First-principles data

## BaMn4O8 (I4/m)
r2SCAN results
ΔE_f: -2.2 eV per atom

## cubic Sc2O3, Al substituting for Sc complexed with a missing Sc atom
r2SCAN results
remark: the host may rearrange around Al_Sc–v_Sc(+1)
(+/0) charge transition level above the VBM: 0.32 eV

## (102) Cd2OSe surface (I-42d), Cd-terminated, with Cd2O2Se2 beneath
r2SCAN results
outward displacement of the outermost Cd atoms relative to the slab centre: -0.45 Å

## (10-1) Cr(BF4)2 surface (C2/c), F-terminated, with F and B beneath, from the bulk band edges
r2SCAN+U results
electron affinity: 4.9 eV

## (10-10) Ba2Mg12Sn7 surface (P-3), Mg-terminated, with MgSn beneath
r2SCAN results
work function: 3.9 eV

## (001) Mg2AgSn surface (P4/mmm), terminated by half a plane of Sn, with Mg beneath
r2SCAN results
work function: 4.5 eV

## (001) EuAuIn4 surface (Cmcm), terminated by half a plane of EuAuIn, with In beneath
r2SCAN results
isotropic part of the surface stress tensor (positive for tension): 0.5 N/m

## Zr5Ge3 (P63/mcm), (10-10) surface, ending in Ge over Zr
r2SCAN results
isotropic part of the surface stress tensor (positive for tension): 3.0 N/m